| crystal | symmetry | case | theory | magnetic moment per atom [μ_B/atom] |
|---|---|---|---|---|
| GdCu2 | Imma | (001)-plane biaxial strain: +3%, cell clamped out of plane | DFT-r2SCAN | 2.48 |
| Mn2Co3In | P-3m1 | - | DFT-PBEsol | 1.35 |